First-principles data

With DFT (r2SCAN), we obtain for MnSn4Te4Se (space group I4) a magnetic moment per atom of 0.5 μB per atom.
Calculations on Co4 Ga1 Mn3(100) surface (space group I4/mmm) (4.0-Å-thick slab) with DFT (r2SCAN) yield a magnetic moment per atom of 2.4 μB per atom.
Calculations on a slab cut parallel to the (101̄1) plane of Mn3 Sn2 (around 9 angstroms thick, outermost tin swapped out for silicon) with hybrid DFT (HSE06) (remark: doubtful: the result may owe much to the strain of another method's geometry) yield a magnetic moment per atom of 2.1 μB per atom.
With DFT (PBEsol), we obtain for Ba3 Hf1 Mn1 O9 Ti1 (space group P3m1) a magnetic moment per atom of 0.2 μB per atom.
With HSE12s, we obtain for the (10-11) surface of hexagonal FeGe (space group P6/mmm) (10.6 Å film) a magnetic moment per atom of 1.3 μB per atom.
Calculations on Ga2 Mn1 Pd1(110) surface (space group P4/mmm) (3.9-Å-thick slab) with HSE12s yield a magnetic moment per atom of 1.0 μB per atom.
With DFT (r2SCAN), we obtain for the (010) surface of HfTa5Mn6 (space group Cmmm) (19.4 Å film) a magnetic moment per atom of 0.2 μB per atom.
Calculations on the (001) surface of Fe2Ge (space group I4/mmm) (11.6 Å film) with hybrid DFT (HSE06) yield a magnetic moment per atom of 1.9 μB per atom.
With DFT (r2SCAN), we obtain for Co1 Cu6 Ni1(112̄0) surface (space group R3m) (6.2-Å-thick slab) a magnetic moment per atom of 0.3 μB per atom.
With DFT (PBEsol), we obtain for C1 Mn2 Zn1 (space group R3̄m) a magnetic moment per atom of 0.9 μB per atom.
Calculations on Fe2 Ni2 Pd1 Pt1(110) surface (space group P4/mmm) (11.1-Å-thick slab) with DFT (PBEsol) yield a magnetic moment per atom of 1.3 μB per atom.
With DFT (r2SCAN), we obtain for Fe1 Ge1 Ta1(101̄0) surface (space group P6̄2m) (16.1-Å-thick slab) a magnetic moment per atom of 0.7 μB per atom.
Calculations on Co3 Fe5 Ni1 Pd1(110) surface (space group P4mm) (7.6-Å-thick slab) with hybrid DFT (HSE06) yield a magnetic moment per atom of 2.3 μB per atom.
With DFT (LDA), we obtain for Co1 Cu2 Sc3(101) surface (space group P4/mmm) (9.0-Å-thick slab) a magnetic moment per atom of 0.0 μB per atom.
With HISS, we obtain for Ba1 Fe1 Si3(100) surface (space group I4mm) (12.7-Å-thick slab) a magnetic moment per atom of 0.5 μB per atom.
With HISS, we obtain for B2 Fe1 Mn2 (space group P4/mbm) a magnetic moment per atom of 1.6 μB per atom.
With DFT (r2SCAN), we obtain for Al3 Co3 Cu1 (space group Cm) a magnetic moment per atom of 0.6 μB per atom.
With r2SCAN+rVV10, we obtain for Ir1 Mn1 Ti1 Zn1(110) surface (space group F4̄3m) (8.5-Å-thick slab) (remark: doubtful) a magnetic moment per atom of 0.7 μB per atom.
With hybrid DFT (HSE06), we obtain for Gd1 Pt1 Si1(100) surface (space group I4₁md) (8.2-Å-thick slab) a magnetic moment per atom of 2.4 μB per atom.
Calculations on CrMoPt6 (space group P-6m2) with r2SCAN+rVV10 yield a magnetic moment per atom of 0.4 μB per atom.
Calculations on B4 Cr1 Ta1 (space group P6/mmm) with DFT (r2SCAN) yield a magnetic moment per atom of 0.4 μB per atom.
Calculations on F6 Ga1 Ni1(101̄0) surface (space group R3̄) (4.2-Å-thick slab) with DFT (LDA) yield a magnetic moment per atom of 0.3 μB per atom.
With N12, we obtain for Br3 Np1 (space group P6₃/m) a magnetic moment per atom of 1.0 μB per atom.
With hybrid DFT (HSE06), we obtain for Co1 Ir8(100) surface (space group I4/mmm) (12.1-Å-thick slab) a magnetic moment per atom of 0.3 μB per atom.